First-principles data

## silicon oxidation by aqueous H2O2 in the cluster approximation (Si-Si bond of Si(OH)3-SiH3), with 6 extra water molecules treated explicitly, 1 mol L⁻¹ etchant, oxidation via a multistep mechanism
ωB97M-V/C-PCM//B3LYP-D4 results
remark: this method missed its lab check; in ωB97M-V/SMD it lies below a neighboring minimum, so is no barrier from that side
Gibbs energy of the first transition state relative to the separated reactants (Si-O forms and H transfer, 25 °C): 72.9 kJ/mol

## aqueous cleavage of the Hf-O bond of Hf(OH)3-OTi(OH)3 (a cluster model of doped or mixed HfO2) by HF2⁻, 3 additional explicit H₂O, etchant at 1 mol L⁻¹, path starting with binding of the new group at the metal center
ωB97M-V/SMD//B3LYP-D4 results
remark: this method missed its lab check; the vibrations don't confirm a saddle; includes the metal's uptake of water; the metal may hold too few waters; forms with a further bridge, which can be much lower, were left out
Gibbs energy of the first transition state relative to the separated reactants (Hf-F forms, 25 °C): -11.3 kJ/mol

## aqueous-phase Si–O bond cleavage by H2O in a Si(CH3)2(OH)-OSi(OH)3 cluster model of low-k organosilicate glass, +3 explicit H2O, pure H2O, associative
r²SCAN-D4/SMD//B3LYP-D4 results
remark: this method missed its lab check; in ωB97M-V/SMD it lies below a neighboring minimum, so is no barrier from that side
Gibbs energy of the first transition state relative to the separated reactants (Si-O forms and 2 H transfers, 25 °C): 100.1 kJ/mol
Gibbs energy of the second transition state relative to the separated reactants (H transfer, 25 °C): 104.3 kJ/mol

## the aqueous cleavage of the Si-O bond of SiF3-OSi(NH2)3 (a cluster model of silicon oxynitride) by water (helped by H3PO4), 3 further explicit waters, etchant at 1 mol/L, associative path
PBE0-D3(BJ)/SMD//B3LYP-D4 results
remark: this method missed its lab check; no saddle was found, so a constrained structure stands in for it
Gibbs energy of the first transition state relative to the separated reactants (Si-O forms, 25 °C): 1.1 kJ/mol